crystal  space group  case  method  remark  result
wurtzite AlN  P63mc  Hf on Al's site next to S on N's site, charge +1, spin 1/2, about Cs symmetry, nucleus: Al with 4 N at 1.86 to 1.90 Å, 3.23 Å from the atom with the most spin, mean of 2 alike  hybrid DFT (HSE06)  -  quadrupole coupling constant C$_{Q}$(²⁷Al) -2.91 MHz; quadrupole asymmetry parameter 0.81; N↑ − N↓ in the atom's Voronoi cell 0.006 electrons; l = 1 component of the spin population in the atom's PAW sphere 0.001 electrons; atomic d spin population ρ$_{d}$ (PAW sphere) 0.001 electrons
alpha-Al2O3  R-3c  Cl on O's site next to Cl on O's site, charge +1, spin 1/2, about C1 symmetry, nucleus: Al with 3 O at 1.78 to 1.80 Å, part of the defect and with the most spin  r²SCAN on HSE06 geometries  this charge is never the stable one  quadrupole coupling constant C$_{Q}$(²⁷Al) 4.28 MHz; N↑ − N↓ in the atom's Voronoi cell 0.385 electrons